[r2SCAN] amorphous In-Ga-Zn-O (In:Ga:Zn = 2:1:1), O atom (bonded to 2 In and 1 Ga; 2.72 Å from the defect) at interstitial H (charge -1; as H on metal; nearest metals Ga at 1.6 Å, Zn at 2.4 Å, In at 2.7 Å, In at 3.3 Å and In at 3.3 Å) (remark: not checked against measurements; a learned potential made the glass; usually not the lowest form at this charge; without the cell's charged background, about 0.2 eV higher per unit of positive charge; with the core hole its sign may differ): initial-state O 1s core-level binding energy shift relative to the O average in the defect-free film = -0.21 eV, initial-state O 1s core-level binding energy shift relative to the same atom in the defect-free structure = -0.35 eV
[r2SCAN] amorphous InGaZnO4 generated with a cooling rate of 3 K/ps, O atom (neighbours Ga at 1.94 Å (which has 5 O), Zn at 2.01 Å (4 O), In at 2.06 Å (4 O); 2.79 Å from the defect) at an O vacancy (charge 0; the missing O was bonded to 1 Ga and 2 Zn; nearest metals Ga at 1.4 Å, Zn at 1.8 Å, Zn at 1.9 Å, Ga at 2.9 Å and Ga at 3.0 Å) (remark: not checked against measurements; a learned potential made the glass; with the core hole its sign may differ): initial-state O 1s core-level binding energy shift relative to the O average in the defect-free film = -0.53 eV, initial-state O 1s core-level binding energy shift relative to the same atom in the defect-free structure = -0.52 eV
[r2SCAN] amorphous In-Ga-Zn-O (In:Ga:Zn = 1:4:1), O atom (bonded to 3 Ga; 3.63 Å from the defect) at interstitial H (charge -1; as H on metal; nearest metals Ga at 1.6 Å, Ga at 1.7 Å, Ga at 2.9 Å, Ga at 3.1 Å and Ga at 3.2 Å) (remark: not checked against measurements; a learned potential made the glass; usually not the lowest form at this charge; without the cell's charged background, about 0.2 eV higher per unit of positive charge; with the core hole its sign may differ): initial-state O 1s core-level binding energy shift relative to the O average in the defect-free film = 0.00 eV, initial-state O 1s core-level binding energy shift relative to the same atom in the defect-free structure = -0.22 eV
[r2SCAN] amorphous In-Ga-Zn-O (In:Ga:Zn = 3:1:1), O atom (bonded to 3 In; to 3 In and 1 Zn without the defect; 1.83 Å from the defect) at an O vacancy (charge +2; the missing O was bonded to 3 In; nearest metals In at 2.1 Å, In at 2.2 Å, In at 2.3 Å, In at 3.2 Å and In at 3.3 Å) (remark: not checked against measurements; a learned potential made the glass; without the cell's charged background, about 0.2 eV higher per unit of positive charge; with the core hole its sign may differ): initial-state O 1s core-level binding energy shift relative to the O average in the defect-free film = 0.24 eV, initial-state O 1s core-level binding energy shift relative to the same atom in the defect-free structure = 0.44 eV